Within transition-state theory on ωB97M-V//r2SCAN+rVV10, the reaction C4H4N* + H* → pyrrole at a full inhibitor layer of pyrrole (bound by pyrrole + OH* → C4H4N* + H2O; 2.7 per nm²) on amorphous Al2O3 with 7.2 OH per nm² (1.11 nm² cell) (remark: r2SCAN+rVV10 missed its lab check on layers' densities and losses; one patch of a glass that a learned potential made; the slab has a lower form) is found to have a lg(r_net / s⁻¹) per site, competing pathways excluded, T = 150 °C of 5.9, a lg(r_net / s⁻¹) per site, competing pathways excluded, T = 250 °C of 7.3, a lg(r_net / s⁻¹) per site, competing pathways excluded, T = 350 °C of 8.2 and a lg(r_net / s⁻¹) per site, competing pathways excluded, T = 450 °C of 8.9.
The O atom (of those within 4 Å) whose 1s level changes most at an O vacancy holding one H (charge +1) in amorphous 2:1:2 indium-gallium-zinc oxide was studied in LAK on r2SCAN geometries (remark: such values missed their lab check; a learned potential made the glass; some sites include a lasting rearrangement of the glass), where its average magnitude of C_Q = e²qQ/h for ¹⁷O across 12 sites equals 2.93 MHz, its smallest absolute ¹⁷O quadrupole coupling constant C_Q among 12 sites equals 1.47 MHz, its maximum absolute nuclear quadrupole coupling constant C_Q of oxygen-17 among 12 sites equals 5.45 MHz and its ¹⁷O NQCC (C_Q) magnitude scatter (1σ, N = 12 sites) equals 1.18 MHz.
Within DFT-r2SCAN, SiO2 (silica) (P3121) (α-quartz structure, (0001)[-12-10] shear, all other stress components relaxed) (remark: this method missed its lab check; the functionals may not fail in the same way; the indices depend on the axes' setting, which may be turned 180° about c from the usual one; in r2SCAN an instability sets in before the peak; the crystal gives way abruptly) is found to have an ideal shear strength τ_max (first peak of true stress vs. strain) of 7.48 GPa.
Within DFT-r2SCAN, GaN (P63mc) with Mg on 2.78% of the Ga sites (1.2×10²¹ cm⁻³) (periodic array of neutral dopants, at the undoped r2SCAN lattice) (remark: the same calculation in HSE06 missed its lab check) is found to have a change in m_opt with SOC relative to without SOC (undoped host, RBA, matched hole density) of 0.0 %.
[CHF2CH2]⁻ (loose complex) → H⁻ + CHF2CH in the gas phase (parent molecule: 2,2-difluoroethyl radical) was studied in ωB97M-V//ωB97X-D3(BJ) (remark: not checked against measurements), where its D(0 K) equals 5.86 eV.
A freestanding 0.44-nm-thick (111)-oriented thin film of Rh (rhodium) (Fm-3m) (2-layer slab at 300 K, current in the [1-21] direction) was studied in PBEsol + non-self-consistent spin-orbit coupling on rescaled r2SCAN geometries (remark: not checked against measurements; the relaxation wasn't fully converged), where its conductance per unit width in the ballistic limit equals 11.4 G₀/nm, its Sharvin conductance per unit cross section G_Sh/A equals 2.02 ×10¹⁵ S/m², its ballistic conductance per unit area normalised by its bulk value equals 0.889 and its conductivity relative to bulk at the same constant relaxation time equals 0.671.
CH3CHCH2* formation via H* + Ir(CH2CHCH2)* → CH3CHCH2* + Ir* on silicon-terminated IrSi(011) (axis convention b < a < c) was studied in RPBE//rev-vdW-DF2 (remark: this method puts whole depositions too far uphill), where its Δ_rE for separately adsorbed species equals 1.01 eV.
Within r2SCAN-D4//ωB97X-D3(BJ), the gas-phase ion-pair dissociation e⁻ + GeI4 → GeI3⁺ + I⁻ + e⁻ (remark: not checked against measurements) is found to have a minimum energy thermochemically required for the reaction at 0 K of 6.83 eV.
gaseous Ir(SiH3) (name: (silyl)iridium) was studied in ωB97M-V//ωB97X-D3(BJ), where its cation relaxation energy (E_rearranged − E_neutral geometry) equals -1.77 eV and its anion energy change on optimisation from the neutral molecule's geometry equals -0.12 eV.
a shorted capacitor of tetragonal (P4mm) BaTiO3 (001) between Pt(001) electrodes (17 cation planes thick, ending in BaO, at -3% biaxial strain, fcc Pt strained to fit the film, single domain, planes counted from the interface that the polarization points away from) was studied in r2SCAN+rVV10 (remark: not checked against measurements; an interface reacted), where its local cation–anion polar displacement normal to the interface at cation plane 13 equals 0.26 Å, its local cation–anion polar displacement normal to the interface at cation plane 14 equals 0.25 Å, its local cation–anion polar displacement normal to the interface at cation plane 15 equals 0.27 Å, its local cation–anion polar displacement normal to the interface at cation plane 16 equals 0.24 Å and its local cation–anion polar displacement normal to the interface at cation plane 17 equals 0.34 Å.
Interstitial As in β-Si3N4 (P63/m) (charge +2, 1 unpaired electron) was studied in DFT-r2SCAN (remark: rough, as an atom is too loosely held to be harmonic), where its minimum principal value of the onsite force-constant tensor Φ_ii of the arsenic atom equals 1.8 eV/Å², its intermediate principal value of the onsite force-constant tensor Φ_ii of the arsenic atom equals 7.2 eV/Å² and its maximum principal value of the onsite force-constant tensor Φ_ii of the arsenic atom equals 7.2 eV/Å².
Within RPBE//rev-vdW-DF2, adsorbed SiCl2CH3 on the Ni-terminated (100) surface of δ-Ni2Si (axis convention b < a < c) (remark: the same calculation in rev-vdW-DF2 missed its lab check) is found to have a formation energy ΔE_f with respect to gaseous CH4, SiH4, HCl and H2 of -1.77 eV.
Within PW6B95-D3(BJ)//ωB97X-D3(BJ), the product complex of the gas-phase ligand exchange Nb(N(CH3)2)5 + AlH3 → NbH(N(CH3)2)4 + AlH2(N(CH3)2) (singlet spin state) (remark: not checked against measurements) is found to have an enthalpy relative to the separated reactants at 298 K of -169.4 kJ mol⁻¹.
Within DFT-r2SCAN, O-site Te in monoclinic hafnium oxide (P21/c) (O site, CN = 3 (Hf), d_avg = 2.08 Å, M = 0 μB (q = +2), 1 μB (q = +1)) (remark: it has rearranged away from the named sites; one charge is never the lowest (negative U)) is found to have a generalized coordinate change ΔQ, charge states +2/+1 of 5.71 amu^½ Å and a maximum ionic displacement between the +2 and +1 charge states of 0.37 Å.
Within ωB97M-V//ωB97X-D3(BJ), gaseous Mn(OAc) (name: (acetato)manganese) is found to have an E(cation//cation) − E(cation//neutral) of -0.25 eV and an anion energy change on optimisation from the neutral molecule's geometry of -0.09 eV.
Within ωB97M-V//ωB97X-D3(BJ), gaseous BFI2 (name: fluorodiiodoborane) is found to have an I 5p contribution to the orbital from which the electron is removed in vertical ionisation of 100 % and a root-mean-square radius of the orbital emptied on vertical ionisation of 2.4 Å.
Within transition-state theory on ωB97M(2)//PBE0-D3(BJ), the gas-phase reaction Ga(NEtMe)3 + H2O → Ga(NEtMe)2(OH) + HNEtMe (remark: not checked against measurements; the reactants first form a complex; the barrier from the reactants' complex may be much higher) is found to have a log10(k_obs/s⁻¹) under pseudo-first-order conditions, 100 Pa co-reactant, 200 °C of 4.1, a log10(k_obs/s⁻¹) under pseudo-first-order conditions, 100 Pa co-reactant, 300 °C of 3.7 and a log10(k_obs/s⁻¹) under pseudo-first-order conditions, 100 Pa co-reactant, 400 °C of 3.4.
Within rev-vdW-DF2, one In atom filling a single Ti vacancy 1.0 Å beneath the Si-terminated (111) facet of TiSi2 (C54) (lattice parameters a < b < c, In moves off the lattice site on relaxation) (remark: the clean surface is partly reconstructed) is found to have a perpendicular height of indium measured from the outermost atoms of the clean surface of 1.30 Å, a displacement Δr of In from its nominal lattice site of 2.29 Å, a closest indium–silicon contact distance of 2.81 Å, an In Bader charge of 0.33 e and a Δr_max (host atoms) of 0.28 Å.
Within r2SCAN ΔSCF, a Ga atom (neighbours O at 1.88, 1.92, 2.00 and 2.01 Å; H at 1.68 Å; nearest metal Zn at 2.77 Å; 1.68 Å from the defect) at interstitial H (charge -1; as H on metal; nearest metals Ga at 1.7 Å, Zn at 1.8 Å, Ga at 3.1 Å, In at 3.4 Å and In at 3.5 Å) in amorphous InGaZnO4 of low density (4.75 g/cm³) (remark: not checked against measurements; a learned potential made the glass; usually not the lowest form at this charge; without the cell's charged background, about 0.2 eV higher per unit of positive charge) is found to have a Ga 2p core-level binding energy shift relative to the Ga average in the defect-free film of -0.35 eV.
Hf(NMe2)4 adsorbed on hydroxylated hexagonal La2O3(0001), with 10.0 OH per nm² (molecularly adsorbed at 0.83 per nm²) was studied in r2SCAN+rVV10 (remark: one of several forms of this termination; the surface is metastable, as it has a lower form), where its closest bonding distance of adsorbate Hf to surface O equals 2.19 Å, its shortest H-bond distance r(H···N), surface O-H donor equals 1.78 Å, its largest change in hafnium-nitrogen bond length on adsorption equals 0.238 Å, its largest change in carbon-nitrogen bond length on adsorption equals -0.015 Å and its largest change in carbon-hydrogen bond length on adsorption equals 0.013 Å.
O-site C next to an interstitial H atom in baddeleyite (zirconia) (charge +3, at a 3-fold site of O, C1 symmetry, local vibrational mode: the 3rd highest of 5, a bend or wag of H across its bond to C) was studied in PBEsol at r2SCAN's lattice, where its harmonic vibrational wavenumber equals 1091 cm^-1.
Within PBE0-D3(BJ)//ωB97X-D3(BJ), the gas-phase DEA pathway of Lu(OH)3 with Lu(OH)2⁻ as the ionic fragment and OH as the neutral fragment (remark: not checked against measurements) is found to have a minimum energy thermochemically required for the reaction at 0 K of 4.11 eV.
an O vacancy with added 2 F near the interface of amorphous SiO2 on amorphous InGaZnO4 (model 2) (depth in a-InGaZnO4 = 3.2 Å, relative to interface 1) was studied in DFT-HSE06 (remark: one site in one model; shallow levels aren't counted; includes a wider rearrangement of the stack), where its q for E_VBM ≤ E_F ≤ E_CBM in a-InGaZnO4 equals 0.00 e.
Within CCSD(T)//ωB97X-D3(BJ), the gas-phase dissociative ionization e⁻ + BuPO3H2 → CH3CH2CH2CH2PO2OH⁺ (rearranged) + H + 2 e⁻ (parent molecule: butylphosphonic acid) (remark: not checked against measurements) is found to have a minimum energy thermochemically required for the reaction at 0 K of 12.26 eV.
dissociation of adsorbed SiI4 into SiI3* and I* on Si-terminated t-MoSi2(112) (tetragonal) was studied in RPBE//rev-vdW-DF2 (remark: an adsorbate has partly split; the saddle is mainly another motion than the bond's breaking), where its reaction barrier measured from the adsorbed reactant equals 0.68 eV.
an isolated pair of neutral Zr and Cs atoms (lowest electronic state found) was studied in scalar-relativistic r2SCAN, where its HOMO level at 1.4 Å separation equals -3.97 eV, its HOMO level at 1.5 Å separation equals -3.62 eV, its HOMO level at 1.6 Å separation equals -3.38 eV, its HOMO level at 1.8 Å separation equals -3.36 eV, its HOMO level at 2 Å separation equals -3.07 eV and its HOMO level at 2.2 Å separation equals -2.92 eV.
Within PBE0-D3(BJ)//ωB97X-D3(BJ), the dissociation of gaseous Ca(O2CH) into Ca and O2CH (remark: not checked against measurements) is found to have a bond cleavage energy at 0 K of 4.67 eV.
Cl at the coincidence-site interface joining Rh(111) to TiN(001) (most open Rh site substituted (one solute per 1.00 nm²), 16:11 commensurate cells, misorientation 4.3°, TiN strains 2.4% and -0.8%) was studied in DFT-r2SCAN (remark: not checked against measurements; an idealized interface, with no sites tried inside the TiN), where its energy change on moving the solute from a substitutional site in bulk Rh to the segregation site equals -0.74 eV.
Within DFT-r2SCAN, BN (F-43m) (in shear on (111) along [11-2], other stresses relaxed) (remark: not checked against measurements) is found to have an engineering shear strain at peak shear stress of 31.5 %.
CaCo2Si2 (I4/mmm) was studied in r2SCAN with spin–orbit coupling (remark: not checked against measurements), where its resistivity–mean free path product for transport along a, constant-λ approximation equals 18.9 ×10⁻¹⁶ Ω m², its ρλ along the c axis at constant λ equals 12.8 ×10⁻¹⁶ Ω m² and its direction-averaged ρ₀λ product (constant mean free path approximation) equals 16.3 ×10⁻¹⁶ Ω m².
the gas-phase electron-impact dissociative ionization Sn(SiH3)3 + e⁻ → SiH3⁺ + Sn(SiH3)2 + 2e⁻ was studied in ωB97M-V//ωB97X-D3(BJ) (remark: not checked against measurements), where its minimum energy thermochemically required for the reaction at 0 K equals 9.96 eV.
a single Ir adatom on the Ta(110) surface was studied in r2SCAN+rVV10 (remark: this method missed its lab check on metal adatoms), where its E_ads (vs. isolated atom, negative = bound) equals -8.450 eV.